First-principles data

(Al, Mo) co-doped anatase TiO2 (2 Al_Ti + 1 Mo_Ti in 8 f.u.), energetically most favorable arrangement found, no external stress, Cm space group, axes of the anatase parent cell with a ≤ b | PBEsol on r2SCAN+rVV10 geometries (remark: not checked against measurements) | site-averaged aa component of the Mo Born effective charge tensor: 6.58 e | bb component of the Born effective charge tensor averaged over Mo sites: 6.73 e | average dynamical effective charge of molybdenum in the c direction: 7.20 e | site-averaged aa component of the O Born effective charge tensor: -2.83 e | bb component of the Born effective charge tensor averaged over O sites: -2.83 e | average dynamical effective charge of oxygen in the c direction: -2.55 e